Relaxed structures from a DFT study of interstitial O at the As core of the perfect 60° dislocation in GaAs (F-43m)

They can include metastable forms and reference structures, such as a clean host or a free molecule. Learned potentials proposed many of the starting structures, and made any amorphous part.

The defect in the dipole's cell (As288Ga288O, charge +2), relaxed in r2SCAN:
577
Lattice="18.9511 -19.7375 -0.8986 22.6495 19.7375 0.508 0 0 16.0337" pbc="T T T"
As 24.829 -0.435 -0.227
As 23.017 -3.708 0.008
Ga 18.339 -2.875 -0.012
Ga 25.327 -2.873 0.013
Ga 23.186 -6.173 0.137
As 16.096 -3.747 0.077
As 20.613 -16.863 0.21
Ga 22.981 -16.02 0.206
As 23.182 -13.558 0.235
Ga 25.55 -12.77 0.249
As 25.608 -10.279 0.229
Ga 20.931 -9.452 0.22
As 20.877 -6.99 0.158
As 27.96 -6.926 0.205
Ga 16.272 -6.188 0.216
As 30.337 -3.441 0.189
Ga 16.11 -16.035 0.266
As 16.274 -13.58 0.328
Ga 18.578 -12.739 0.264
As 18.625 -10.283 0.266
Ga 27.956 -9.446 0.271
Ga 30.302 -5.998 0.272
Ga 14.072 -9.476 0.383
As 14.014 -7.053 0.384
Ga 11.651 -2.994 0.389
As 11.123 -0.628 0.402
As 11.788 -10.286 0.513
Ga 32.872 -2.744 0.495
Ga 9.478 -6.36 0.617
As 7.166 -7.048 0.725
As 9.48 -3.979 0.745
As 40.407 -0.437 0.665
As 33.496 -0.322 0.743
Ga 35.902 0.442 0.695
As 36.452 2.866 0.84
Ga 5.122 -2.914 0.874
Ga 7.92 0.2 1.044
Ga 1.171 0.438 1.047
Ga 32.142 3.969 1.011
Ga 34.447 7.046 0.962
As 5.566 -0.505 1.069
As 8.342 2.627 1.147
As 32.135 6.357 1.066
As 29.906 3.108 1.15
Ga 27.57 7.076 1.245
Ga 29.82 10.283 1.165
O 10.092 2.54 1.259
Ga 11.641 3.524 1.296
As 11.355 6.032 1.257
Ga 13.682 6.946 1.33
As 13.674 9.456 1.277
As 27.528 9.496 1.26
Ga 25.32 13.569 1.34
Ga 25.459 3.741 1.42
As 18.42 6.154 1.412
As 25.321 6.187 1.358
Ga 20.723 6.981 1.407
As 20.673 9.442 1.378
Ga 16.015 10.279 1.35
Ga 22.975 10.274 1.352
As 23.02 12.73 1.381
As 16.068 12.764 1.355
Ga 18.425 13.558 1.396
As 25.467 16.016 1.422
As 14.458 -0.533 1.548
As 16.287 2.844 1.472
As 23.223 2.858 1.511
Ga 18.583 3.688 1.498
As 18.616 16.022 1.459
Ga 20.986 16.862 1.465
Ga 16.691 0.395 1.669
Ga 23.631 0.418 1.736
As 21.371 -0.439 1.752
As 28.276 -0.362 1.774
As 19.519 -3.713 2.016
Ga 21.801 -2.881 1.981
As 26.606 -3.661 2.062
Ga 14.933 -2.917 2.062
Ga 28.952 -2.776 2.122
Ga 30.269 0.9 2.071
Ga 19.515 -16.021 2.225
Ga 22.037 -12.733 2.242
As 22.094 -10.268 2.227
Ga 24.426 -9.455 2.222
As 17.423 -7.008 2.222
As 24.391 -6.978 2.158
Ga 19.704 -6.169 2.153
Ga 26.72 -6.141 2.185
As 17.183 -16.884 2.261
As 19.706 -13.563 2.264
Ga 15.182 -12.726 2.345
As 29.12 -10.324 2.294
Ga 17.487 -9.456 2.273
As 31.477 -6.892 2.308
As 15.202 -10.291 2.374
Ga 12.874 -6.253 2.403
As 12.743 -3.841 2.382
Ga 10.644 -9.516 2.539
Ga 33.854 -6.126 2.455
As 34.011 -3.64 2.507
As 10.617 -7.117 2.596
Ga 36.443 -2.865 2.57
As 36.958 -0.433 2.69
Ga 39.334 0.419 2.679
Ga 6.08 -6.207 2.753
Ga 8.468 -3.076 2.787
Ga 32.569 0.727 2.791
As 6.165 -3.778 2.854
Ga 35.458 3.791 2.861
As 35.541 6.213 2.947
As 33.17 3.083 2.985
As 9.037 -0.703 3.062
As 2.228 -0.418 3.055
Ga 4.594 0.425 3.096
As 5.112 2.859 3.13
Ga 31.002 7.117 3.092
As 30.969 9.518 3.148
Ga 7.524 3.644 3.231
Ga 28.769 3.904 3.171
As 7.755 6.12 3.167
As 28.723 6.311 3.233
Ga 10.151 6.885 3.239
As 24.119 9.456 3.35
Ga 12.491 10.315 3.259
Ga 26.4 10.305 3.28
As 26.43 12.741 3.329
Ga 13.177 0.256 3.437
As 12.791 2.73 3.364
As 26.606 2.911 3.43
As 14.907 6.133 3.36
As 21.893 6.159 3.417
Ga 17.226 6.976 3.402
Ga 24.171 7.006 3.366
As 17.191 9.451 3.364
Ga 19.516 10.266 3.382
As 19.572 12.732 3.4
Ga 21.898 13.563 3.395
Ga 24.415 16.883 3.445
As 19.785 2.859 3.531
Ga 15.072 3.651 3.465
Ga 22.058 3.702 3.501
As 22.085 16.022 3.464
As 17.908 -0.441 3.72
Ga 20.172 0.411 3.717
Ga 27.05 0.493 3.727
As 24.828 -0.435 3.782
As 23.017 -3.708 4.016
Ga 18.34 -2.875 3.997
Ga 25.327 -2.873 4.021
Ga 23.186 -6.173 4.146
As 16.097 -3.747 4.086
As 20.602 -16.861 4.232
Ga 22.968 -16.022 4.24
As 23.184 -13.557 4.248
As 25.607 -10.27 4.241
Ga 20.931 -9.452 4.229
As 20.877 -6.99 4.166
As 27.96 -6.924 4.214
Ga 16.272 -6.188 4.225
As 30.337 -3.441 4.198
Ga 16.11 -16.034 4.277
As 16.274 -13.58 4.337
Ga 25.552 -12.757 4.265
Ga 18.578 -12.739 4.274
As 18.625 -10.282 4.274
Ga 27.957 -9.443 4.279
Ga 30.302 -5.997 4.281
Ga 14.072 -9.475 4.391
As 14.013 -7.052 4.391
Ga 11.644 -2.992 4.404
As 11.137 -0.616 4.359
As 11.788 -10.285 4.521
Ga 32.872 -2.744 4.504
Ga 9.481 -6.358 4.625
As 7.168 -7.047 4.735
As 40.403 -0.437 4.679
Ga 35.902 0.442 4.704
As 9.474 -3.975 4.752
As 33.496 -0.322 4.751
As 36.451 2.866 4.849
Ga 5.17 -2.859 4.88
Ga 32.141 3.97 5.019
Ga 34.447 7.047 4.97
As 5.701 -0.444 5.078
Ga 8.13 0.333 5.058
Ga 1.165 0.439 5.068
As 8.826 2.742 5.137
As 32.135 6.357 5.074
As 29.906 3.109 5.157
Ga 29.821 10.283 5.174
Ga 11.387 3.466 5.27
As 11.328 6.008 5.264
Ga 13.668 6.926 5.336
Ga 27.571 7.076 5.254
As 13.663 9.445 5.285
As 27.529 9.496 5.269
Ga 25.334 13.587 5.348
Ga 25.459 3.741 5.428
As 18.421 6.155 5.421
As 25.322 6.187 5.367
Ga 20.724 6.984 5.417
As 20.677 9.446 5.387
Ga 16.007 10.271 5.358
Ga 22.98 10.281 5.361
As 23.03 12.739 5.389
As 16.064 12.759 5.364
Ga 18.422 13.555 5.406
As 25.503 16.04 5.43
As 16.301 2.84 5.5
As 23.224 2.858 5.521
Ga 18.593 3.691 5.519
As 18.614 16.02 5.47
Ga 20.983 16.861 5.477
As 14.456 -0.533 5.561
Ga 16.692 0.389 5.681
Ga 23.631 0.418 5.745
As 21.371 -0.44 5.761
As 28.276 -0.363 5.782
As 19.519 -3.713 6.025
Ga 21.801 -2.881 5.99
As 26.607 -3.66 6.07
Ga 14.934 -2.918 6.072
Ga 28.952 -2.776 6.13
Ga 30.269 0.9 6.077
Ga 19.509 -16.019 6.241
As 22.094 -10.266 6.237
Ga 24.426 -9.451 6.234
As 17.423 -7.008 6.231
As 24.391 -6.976 6.167
Ga 19.704 -6.168 6.161
Ga 26.72 -6.141 6.193
As 17.178 -16.883 6.274
As 19.705 -13.561 6.274
Ga 22.038 -12.731 6.251
As 29.121 -10.321 6.303
Ga 17.486 -9.455 6.281
As 31.477 -6.892 6.316
Ga 15.181 -12.725 6.353
As 15.201 -10.29 6.382
Ga 12.873 -6.254 6.41
As 12.744 -3.841 6.39
Ga 10.644 -9.516 6.547
Ga 33.853 -6.126 6.463
As 34.01 -3.641 6.516
As 10.617 -7.117 6.604
Ga 36.442 -2.866 6.579
As 36.955 -0.433 6.7
Ga 39.33 0.419 6.691
Ga 6.078 -6.205 6.761
Ga 8.462 -3.085 6.796
Ga 32.567 0.727 6.799
As 6.16 -3.775 6.865
Ga 35.456 3.792 6.869
As 33.168 3.083 6.993
As 35.54 6.213 6.955
As 9.04 -0.718 7.095
As 2.261 -0.415 7.055
Ga 4.64 0.435 7.08
As 5.195 2.862 7.113
Ga 7.655 3.619 7.138
Ga 31.003 7.117 7.101
Ga 28.771 3.904 7.179
As 7.762 6.11 7.169
As 28.725 6.311 7.241
Ga 10.143 6.889 7.246
As 30.97 9.518 7.157
As 12.675 2.71 7.325
Ga 12.491 10.315 7.268
Ga 26.4 10.306 7.288
As 26.43 12.742 7.337
Ga 13.156 0.245 7.443
As 26.609 2.911 7.438
Ga 15.001 3.639 7.44
As 14.888 6.123 7.367
As 21.893 6.159 7.426
Ga 17.216 6.966 7.41
Ga 24.171 7.007 7.374
As 17.185 9.443 7.372
As 24.119 9.457 7.358
Ga 19.513 10.263 7.39
As 19.573 12.729 7.407
Ga 21.901 13.564 7.402
Ga 24.429 16.888 7.448
As 19.789 2.857 7.544
Ga 22.061 3.703 7.512
As 22.095 16.023 7.469
As 17.907 -0.442 7.732
Ga 20.172 0.409 7.727
Ga 27.051 0.493 7.735
As 24.829 -0.435 7.79
As 23.018 -3.707 8.024
Ga 18.34 -2.876 8.007
Ga 25.328 -2.873 8.03
As 16.096 -3.747 8.095
As 20.634 -16.861 8.227
Ga 23.019 -16.028 8.222
As 25.609 -10.277 8.246
Ga 20.93 -9.45 8.237
As 20.877 -6.989 8.175
As 27.96 -6.925 8.222
Ga 16.272 -6.188 8.234
Ga 23.186 -6.171 8.154
As 30.336 -3.441 8.206
Ga 16.102 -16.033 8.284
As 16.273 -13.579 8.345
As 23.189 -13.56 8.252
Ga 25.555 -12.768 8.267
Ga 18.577 -12.736 8.282
As 18.624 -10.28 8.282
Ga 27.957 -9.444 8.288
Ga 30.302 -5.998 8.289
Ga 14.072 -9.475 8.399
As 14.013 -7.051 8.399
Ga 11.645 -3.009 8.417
As 11.134 -0.637 8.386
As 11.789 -10.286 8.529
Ga 32.87 -2.744 8.512
Ga 9.479 -6.362 8.634
As 7.166 -7.047 8.742
As 40.416 -0.436 8.681
Ga 35.896 0.443 8.713
As 9.471 -3.98 8.762
As 33.491 -0.322 8.76
Ga 5.169 -2.854 8.893
As 36.445 2.867 8.857
Ga 32.141 3.969 9.028
Ga 34.447 7.046 8.979
As 5.701 -0.438 9.088
Ga 8.128 0.335 9.083
Ga 1.185 0.44 9.063
As 32.135 6.357 9.083
As 8.819 2.744 9.153
As 29.907 3.107 9.167
Ga 29.821 10.283 9.182
Ga 11.362 3.452 9.29
As 11.321 6.001 9.271
Ga 13.658 6.922 9.347
Ga 27.571 7.076 9.262
As 13.661 9.442 9.293
As 27.529 9.496 9.277
Ga 25.464 3.742 9.436
As 18.415 6.151 9.428
As 25.323 6.187 9.375
Ga 20.72 6.981 9.424
As 20.674 9.443 9.394
Ga 16.006 10.268 9.367
Ga 22.978 10.28 9.369
As 23.03 12.738 9.397
As 16.065 12.757 9.372
Ga 18.423 13.555 9.413
Ga 25.334 13.589 9.356
As 25.504 16.041 9.438
As 16.263 2.835 9.485
As 23.23 2.857 9.528
Ga 18.568 3.686 9.515
As 18.618 16.02 9.476
Ga 20.99 16.862 9.481
As 14.446 -0.533 9.568
Ga 16.682 0.388 9.688
As 21.372 -0.441 9.77
As 28.276 -0.363 9.791
Ga 23.632 0.417 9.753
As 19.521 -3.714 10.033
Ga 21.802 -2.882 9.999
As 26.607 -3.661 10.079
Ga 14.931 -2.918 10.08
Ga 28.952 -2.776 10.139
Ga 30.268 0.9 10.089
Ga 19.513 -16.02 10.229
As 22.094 -10.267 10.243
Ga 24.426 -9.452 10.237
As 17.423 -7.008 10.239
As 24.392 -6.977 10.174
Ga 19.704 -6.169 10.17
Ga 26.721 -6.141 10.202
As 17.181 -16.883 10.272
As 19.707 -13.562 10.278
Ga 22.039 -12.732 10.255
As 29.122 -10.322 10.312
Ga 17.486 -9.455 10.291
As 31.477 -6.892 10.324
Ga 15.18 -12.725 10.361
As 15.202 -10.291 10.389
Ga 12.874 -6.259 10.421
As 12.745 -3.846 10.405
Ga 33.853 -6.126 10.47
As 34.01 -3.641 10.522
Ga 10.644 -9.518 10.555
As 10.617 -7.12 10.612
Ga 36.442 -2.866 10.584
As 36.957 -0.433 10.703
Ga 39.333 0.419 10.689
Ga 6.077 -6.207 10.769
Ga 8.46 -3.088 10.807
Ga 32.567 0.727 10.81
As 6.159 -3.776 10.874
Ga 35.455 3.792 10.879
As 33.168 3.083 11.003
As 35.54 6.213 10.964
As 9.038 -0.721 11.114
As 2.259 -0.415 11.062
Ga 4.637 0.435 11.089
As 5.196 2.862 11.126
Ga 31.003 7.116 11.109
Ga 7.653 3.619 11.154
Ga 28.771 3.903 11.188
As 7.762 6.111 11.179
As 28.724 6.31 11.249
As 30.97 9.517 11.164
As 12.676 2.707 11.336
Ga 10.144 6.888 11.252
Ga 12.491 10.315 11.276
Ga 26.399 10.305 11.296
As 26.429 12.741 11.345
As 26.609 2.91 11.448
Ga 15.001 3.637 11.446
As 14.889 6.122 11.374
As 21.893 6.158 11.432
Ga 17.216 6.965 11.418
Ga 24.171 7.006 11.381
As 17.184 9.442 11.38
As 24.118 9.456 11.366
Ga 19.512 10.262 11.398
As 19.573 12.729 11.415
Ga 21.9 13.563 11.41
Ga 13.154 0.241 11.46
As 19.79 2.856 11.536
Ga 22.062 3.702 11.512
As 22.094 16.023 11.477
Ga 24.428 16.888 11.455
As 17.904 -0.444 11.737
Ga 20.17 0.408 11.733
Ga 27.051 0.492 11.744
As 24.83 -0.436 11.799
As 23.018 -3.709 12.033
Ga 18.34 -2.877 12.013
Ga 25.328 -2.874 12.038
As 16.097 -3.747 12.102
As 20.61 -16.862 12.226
Ga 22.98 -16.024 12.211
Ga 20.931 -9.452 12.244
As 20.877 -6.99 12.183
As 27.961 -6.925 12.231
Ga 16.272 -6.188 12.242
Ga 23.186 -6.174 12.163
As 30.337 -3.441 12.214
Ga 16.11 -16.034 12.289
As 23.187 -13.559 12.259
Ga 25.555 -12.759 12.272
Ga 18.578 -12.739 12.288
As 18.625 -10.282 12.29
As 25.608 -10.271 12.252
Ga 27.958 -9.444 12.296
Ga 30.302 -5.997 12.297
As 16.274 -13.579 12.352
Ga 14.073 -9.478 12.407
As 14.015 -7.056 12.408
Ga 11.643 -3.01 12.429
As 11.131 -0.638 12.407
As 11.788 -10.286 12.538
Ga 32.872 -2.744 12.52
Ga 9.479 -6.367 12.642
As 7.166 -7.051 12.749
As 40.404 -0.437 12.685
Ga 35.902 0.442 12.719
As 9.47 -3.986 12.77
As 33.497 -0.322 12.768
Ga 5.167 -2.86 12.903
As 36.451 2.866 12.864
Ga 32.141 3.97 13.037
Ga 34.447 7.046 12.988
As 5.696 -0.444 13.096
Ga 8.123 0.332 13.102
Ga 1.167 0.439 13.061
As 32.134 6.357 13.092
As 8.829 2.74 13.165
As 29.906 3.108 13.177
Ga 29.82 10.28 13.19
Ga 11.395 3.465 13.316
As 11.33 6.006 13.278
Ga 27.57 7.074 13.27
As 13.663 9.445 13.302
As 27.527 9.494 13.284
Ga 25.459 3.74 13.444
As 18.42 6.153 13.435
As 25.321 6.186 13.383
Ga 13.669 6.926 13.358
Ga 20.724 6.983 13.431
As 20.676 9.445 13.402
Ga 16.007 10.271 13.375
Ga 22.979 10.28 13.377
As 23.029 12.738 13.405
As 16.064 12.758 13.379
Ga 18.422 13.555 13.421
Ga 25.332 13.587 13.365
As 25.501 16.039 13.446
As 16.302 2.837 13.473
As 23.224 2.857 13.535
Ga 18.593 3.689 13.512
As 18.614 16.02 13.483
Ga 20.984 16.861 13.487
As 14.445 -0.532 13.583
Ga 16.684 0.387 13.696
As 21.371 -0.44 13.776
As 28.277 -0.363 13.8
Ga 23.631 0.417 13.76
As 19.519 -3.713 14.041
Ga 21.801 -2.882 14.007
As 26.607 -3.661 14.087
Ga 14.933 -2.916 14.085
Ga 28.952 -2.776 14.147
Ga 30.27 0.899 14.095
Ga 19.515 -16.021 14.242
Ga 24.426 -9.455 14.248
As 17.423 -7.009 14.248
As 24.392 -6.978 14.184
Ga 19.704 -6.169 14.178
Ga 26.72 -6.142 14.21
As 17.183 -16.884 14.283
As 19.706 -13.563 14.287
Ga 22.037 -12.733 14.261
As 22.094 -10.268 14.252
As 29.121 -10.323 14.32
Ga 17.487 -9.457 14.299
As 31.477 -6.891 14.333
Ga 15.182 -12.727 14.37
As 15.202 -10.291 14.399
Ga 12.875 -6.262 14.427
As 12.75 -3.851 14.409
Ga 33.854 -6.126 14.479
As 34.011 -3.64 14.531
Ga 10.643 -9.518 14.564
As 10.617 -7.12 14.622
Ga 36.443 -2.865 14.593
As 36.958 -0.433 14.714
Ga 39.334 0.419 14.7
Ga 6.076 -6.212 14.776
Ga 8.462 -3.093 14.814
Ga 32.569 0.727 14.816
As 6.158 -3.784 14.882
Ga 35.458 3.791 14.886
As 33.17 3.083 15.011
As 35.541 6.213 14.972
As 9.03 -0.727 15.131
As 2.229 -0.419 15.063
Ga 4.594 0.424 15.076
As 5.128 2.857 15.117
Ga 7.547 3.636 15.074
Ga 31.002 7.117 15.118
Ga 28.769 3.904 15.197
As 7.76 6.116 15.181
As 30.969 9.517 15.173
As 12.784 2.729 15.316
As 28.723 6.31 15.258
Ga 10.155 6.885 15.26
Ga 12.492 10.316 15.285
Ga 26.398 10.302 15.304
Ga 15.069 3.649 15.429
As 14.905 6.132 15.383
As 21.892 6.158 15.441
Ga 17.227 6.974 15.426
Ga 24.17 7.005 15.39
As 17.19 9.449 15.388
As 24.117 9.454 15.374
Ga 19.516 10.265 15.406
As 19.572 12.731 15.423
As 26.427 12.738 15.354
Ga 21.898 13.562 15.417
Ga 13.144 0.252 15.47
As 26.606 2.91 15.456
Ga 22.059 3.702 15.524
As 22.085 16.022 15.484
Ga 24.416 16.882 15.46
As 19.785 2.858 15.55
As 17.908 -0.441 15.745
Ga 20.172 0.41 15.74
Ga 27.051 0.493 15.752
